First-principles data

- orthorhombic Ti3GeO8 in C222: DFT-r2SCAN rms vibrational amplitude of O in the a direction at 298 K 0.081 Å, b-axis RMS displacement of O at 298 K 0.068 Å, O c-axis RMS displacement at 298 K 0.081 Å
- chalcopyrite MgSnSb2: r²SCAN+rVV10 Mg c-axis RMS displacement at 298 K 0.145 Å, u_rms of Mg perpendicular to c at 298 K 0.141 Å, Sn c-axis RMS displacement at 298 K 0.117 Å, u_rms of Sn perpendicular to c at 298 K 0.126 Å, Sb c-axis RMS displacement at 298 K 0.126 Å, u_rms of Sb perpendicular to c at 298 K 0.124 Å
- triclinic GeTeSe in P1: r²SCAN+rVV10 rms vibrational amplitude of Se in the a direction at 298 K 0.155 Å, b-axis RMS displacement of Se at 298 K 0.130 Å, Se c-axis RMS displacement at 298 K 0.154 Å
- MnAl2Se2S2 in C2: DFT-r2SCAN rms vibrational amplitude of Mn in the a direction at 298 K 0.107 Å, b-axis RMS displacement of Mn at 298 K 0.128 Å, Mn c-axis RMS displacement at 298 K 0.113 Å, rms vibrational amplitude of Al in the a direction at 298 K 0.100 Å, b-axis RMS displacement of Al at 298 K 0.098 Å, Al c-axis RMS displacement at 298 K 0.102 Å
- orthorhombic K2TlBr3 in Immm: r²SCAN+rVV10 rms vibrational amplitude of Br in the a direction at 298 K 0.176 Å, b-axis RMS displacement of Br at 298 K 0.177 Å, Br c-axis RMS displacement at 298 K 0.175 Å
- monoclinic NaInGe2O6 in C2/c: DFT-r2SCAN rms vibrational amplitude of Na in the a direction at 298 K 0.162 Å, b-axis RMS displacement of Na at 298 K 0.118 Å, Na c-axis RMS displacement at 298 K 0.127 Å, rms vibrational amplitude of In in the a direction at 298 K 0.071 Å, b-axis RMS displacement of In at 298 K 0.075 Å, In c-axis RMS displacement at 298 K 0.070 Å
- rhombohedral CaBi2TiO6 in R3: DFT-r2SCAN O c-axis RMS displacement at 298 K 0.104 Å, u_rms of O perpendicular to c at 298 K 0.106 Å
- orthorhombic NdP3O9 in C2221: DFT-r2SCAN rms vibrational amplitude of Nd in the a direction at 298 K 0.071 Å, b-axis RMS displacement of Nd at 298 K 0.074 Å, Nd c-axis RMS displacement at 298 K 0.077 Å, rms vibrational amplitude of P in the a direction at 298 K 0.076 Å, b-axis RMS displacement of P at 298 K 0.083 Å, P c-axis RMS displacement at 298 K 0.094 Å
- ZnInGaTe2Se2 in C2: r²SCAN+rVV10 rms vibrational amplitude of Se in the a direction at 298 K 0.105 Å, b-axis RMS displacement of Se at 298 K 0.111 Å, Se c-axis RMS displacement at 298 K 0.112 Å
- triclinic MnAl2SeS3 in P1: DFT-r2SCAN rms vibrational amplitude of Se in the a direction at 298 K 0.101 Å, b-axis RMS displacement of Se at 298 K 0.104 Å, Se c-axis RMS displacement at 298 K 0.113 Å, rms vibrational amplitude of S in the a direction at 298 K 0.104 Å, b-axis RMS displacement of S at 298 K 0.103 Å, S c-axis RMS displacement at 298 K 0.099 Å
- trigonal BaNbVO6 in P3: DFT-r2SCAN O c-axis RMS displacement at 298 K 0.110 Å, u_rms of O perpendicular to c at 298 K 0.105 Å
- monoclinic CuNiP2O7 in C2: r²SCAN+U rms vibrational amplitude of P in the a direction at 298 K 0.067 Å, b-axis RMS displacement of P at 298 K 0.067 Å, P c-axis RMS displacement at 298 K 0.064 Å, rms vibrational amplitude of O in the a direction at 298 K 0.101 Å, b-axis RMS displacement of O at 298 K 0.094 Å, O c-axis RMS displacement at 298 K 0.097 Å
- monoclinic InSiTe3 in C2/m: r²SCAN+rVV10 rms vibrational amplitude of In in the a direction at 298 K 0.117 Å, b-axis RMS displacement of In at 298 K 0.118 Å, In c-axis RMS displacement at 298 K 0.155 Å, rms vibrational amplitude of Si in the a direction at 298 K 0.101 Å, b-axis RMS displacement of Si at 298 K 0.101 Å, Si c-axis RMS displacement at 298 K 0.129 Å
- orthorhombic Ag2CdSiTe2Se2 in Fmm2: r²SCAN+rVV10 rms vibrational amplitude of Ag in the a direction at 298 K 0.227 Å, b-axis RMS displacement of Ag at 298 K 0.200 Å, Ag c-axis RMS displacement at 298 K 0.200 Å, rms vibrational amplitude of Cd in the a direction at 298 K 0.172 Å, b-axis RMS displacement of Cd at 298 K 0.152 Å, Cd c-axis RMS displacement at 298 K 0.178 Å
- trigonal ZnInMoF6 in P312: r²SCAN+U Zn c-axis RMS displacement at 298 K 0.166 Å, u_rms of Zn perpendicular to c at 298 K 0.117 Å, In c-axis RMS displacement at 298 K 0.180 Å, u_rms of In perpendicular to c at 298 K 0.177 Å, Mo c-axis RMS displacement at 298 K 0.146 Å, u_rms of Mo perpendicular to c at 298 K 0.111 Å
- MnTi2GeO6 in R3: r²SCAN+U O c-axis RMS displacement at 298 K 0.108 Å, u_rms of O perpendicular to c at 298 K 0.088 Å